Q: What does HSE06 + Boltzmann transport with a constant mean free path give for Hf3Ni4Ge4 (Immm) (r2SCAN-relaxed structure, a < b < c) (remark: the same calculation in r2SCAN missed its lab check; so anisotropic that a polycrystal's value can lie far from the mean)?
A: The low-field ordinary Hall constant at 295 K for a field applied along the a direction (positive if hole-like) is 5.51 ×10⁻¹⁰ m³/C, the ordinary RH (B ∥ b, B → 0, 295 K) is -10.0 ×10⁻¹⁰ m³/C, the ordinary Hall coefficient R0 in the low-field limit (T = 295 K, H ∥ c, negative for electrons) is 27.5 ×10⁻¹⁰ m³/C and the directional mean of the ordinary Hall coefficient for ωcτ ≪ 1 at 295 K (RH < 0 for electrons) is 7.68 ×10⁻¹⁰ m³/C.

Task: estimate the transition-state theory on r2SCAN+rVV10 result for the reaction Hf(MeCp)2Me(OMe) → Hf(MeCp)2(OMe)* + Me* (Hf(MeCp)2Me(OMe) = methoxo(methyl)bis(methylcyclopentadienyl)hafnium) on clean amorphous Al2O3 (1.11 nm² supercell, gas pressure 10 Pa) (remark: this method missed its lab check on sticking probabilities; no saddle was found; one patch of a glass that a learned potential made; the adsorbed molecule has a nearly broken bond).
Answer: log₁₀ of the forward reaction rate per surface site (s⁻¹) at 250 °C, back reaction ignored 4.1

Task: estimate the a mean-field microkinetic model on optB88-vdW//rev-vdW-DF2 (worse than guessing on published processes) result for the Ir(C2H4)2Cp/NH3/H2 thermal ALD process for Ir on Ir(111) (doses: 10 Pa for 2 s then 100 Pa for 10 s then 100 Pa for 10 s, with 5 s purges) (remark: this model missed its lab check; the model has no sink for the precursor's carbon, so any that stays limits growth; no growth of Ir, with solid C favoured; that may be false, as this functional puts deposition too far uphill).
Answer: net Ir growth per cycle at 300 °C 0.050 atoms/nm²

Q: What does CCSD(T)//ωB97X-D3(BJ) give for the gas-phase dissociation SiCpH3 → SiCpH2 + H (remark: not checked against measurements)?
A: The bond cleavage energy at 0 K is 3.90 eV.

Q: What does r2SCAN+rVV10 give for lutetium-doped Hf0.5Zr0.5O2, monoclinic P21/c polymorph, 6.25% cation-site substitution, 1.56% of O sites vacant as compensation (in-plane cell vectors of the polar phase's (111) plane scaled by +2% biaxial strain, own orientation of lowest energy, one special quasi-random Hf15Zr15Lu2O63 cell)?
A: The density ρ is 8.293 g/cm³ and the effective polar vibrational mode frequency is 338 cm⁻¹.

Q: What does optB88-vdW//r2SCAN+rVV10 give for the reaction nPrCOOH → C4H7O2* + H* (by O-H scission; nPrCOOH = butanoic acid) on clean Cu(111) (0.88 nm² of surface per supercell) (remark: not checked against measurements)?
A: The energy of the adsorbed products relative to the separated reactants, with surface annealing is -0.94 eV.

Task: estimate the CCSD(T)//ωB97X-D3(BJ) result for gaseous IrF3 (name: iridium trifluoride) (remark: not checked against measurements; a ground state's spin is unsure).
Answer: adiabatic ionisation energy 10.83 eV, electron affinity (adiabatic) 3.01 eV and anion VDE 3.45 eV

Task: estimate the ωB97M-V/C-PCM//B3LYP-D4 result for the aqueous cleavage of the Hf-O bond of Hf(OH)3-OSi(OH)3 (a cluster model of a silicate of Hf) by acid hydrolysis with H3O⁺ (hydrolysis in 1 M etchant with 3 extra explicit solvent waters) (remark: this method missed its lab check; includes the metal's uptake of water; the metal may hold too few waters; forms with a further bridge, which can be much lower, were left out).
Answer: complexation free energy at 25 °C (reactant complex minus separated reactants) -84.5 kJ/mol, G(TS) − ΣG(isolated reactants) for Hf–O bond cleavage at 25 °C 1.9 kJ/mol and Gibbs energy ΔG of the post-reactive complex relative to the reactants at infinite separation (25 °C) -61.9 kJ/mol

Q: What does rev-vdW-DF2//r2SCAN+rVV10 give for HfCp(NMe2)3 adsorbed on hydroxylated monoclinic HfO2(-111), with 2.3 terminal OH and 2.3 bridging OH per nm² (molecularly adsorbed at 0.76 per nm²) (remark: not checked against measurements)?
A: The E_slab+ads − E_slab − E_ads,free is -0.99 eV.

Q: What does r2SCAN+rVV10//PBE0-D3(BJ) give for the gas-phase reaction Mo(N(CH3)2)4 → Mo(N(CH3)2)3 + N(CH3)2 (remark: not checked against measurements)?
A: The ΔHr(T = 298 K) is 271.0 kJ/mol.

Task: estimate the r2SCAN+rVV10 result for one H2O molecule in low-density a-SiO2 (transition-state structure in one cell's limiting constriction, whose centre lies 3.12 Å from the nearest atom of the undistorted network, shortest contact 2.25 Å from guest H to host O) (remark: the glass is a bond-switching model; a lower path may be missing).
Answer: 7th highest harmonic vibrational wavenumber of the guest in the rigid glass 80 cm⁻¹

Task: estimate the ωB97M-V//ωB97X-D3(BJ) result for the gas-phase dissociative electron attachment e⁻ + MoCpBr → MoBr⁻ + Cp (remark: not checked against measurements).
Answer: thermochemical reaction threshold ΔE(0 K) 2.54 eV

Q: What does HSE06 on r2SCAN geometries give for a Zn atom (bonded to 5 O; 2.96 Å from the defect) at interstitial H (charge -1; as H on metal; nearest metals In at 1.9 Å, In at 1.9 Å, In at 2.8 Å, Zn at 3.0 Å and Zn at 3.2 Å) in amorphous In-Ga-Zn-O (In:Ga:Zn = 5:1:6) (remark: such values missed their lab check; a learned potential made the glass; usually not the lowest form at this charge; the sign means little, as η is near 1)?
A: The ⁶⁷Zn quadrupolar coupling constant C_Q is -10.9 MHz.

Q: What does RPBE give for gallium mononitride (P63mc) (wurtzite phase, under pure shear stress on the (11-20) plane in the [0001] direction)?
A: The true shear stress at a shear strain of 1.4% is 1.22 GPa, the true shear stress at a shear strain of 3.5% is 3.04 GPa, the true shear stress at a shear strain of 7% is 6.05 GPa, the true shear stress at a shear strain of 10.5% is 9.02 GPa, the true shear stress at a shear strain of 14% is 11.9 GPa and the true shear stress at a shear strain of 17.5% is 14.7 GPa.

Task: estimate the ωB97M-V//ωB97X-D3(BJ) result for loss of I⁻ from gaseous SiFI3⁻ to give SiFI2 (remark: not checked against measurements).
Answer: dissociation energy D_0 1.66 eV

Q: What does LDA give for Mg-substituted wurtzite ZnO (33.3% cation-site substitution) ((0001) thin film under +3% biaxial strain, one quasirandom Zn32Mg16O48 supercell, monodomain state) (remark: not checked against measurements)?
A: The piezoelectric stress coefficient e33 is 2.21 C/m2, the piezoelectric stress coefficient e31 is -0.56 C/m2, the piezoelectric stress coefficient e15 is -0.37 C/m2 and the clamped-film piezoelectric coefficient e31,f is -2.52 C/m2.